Task: estimate the r2SCAN result for orthorhombic Lu2Ni2Al in Immm, No. 71.
Answer: mass density 9.39 g/cc, energy above the convex hull of competing phases -14 meV atom⁻¹, cohesive energy (E_coh) 4.89 eV/atom and DOS at E_F 0.52 per eV per atom

Task: estimate the r2SCAN result for the (30-31) surface of SrNi2Pt3 in P6/mmm.
Answer: work function 4.02 eV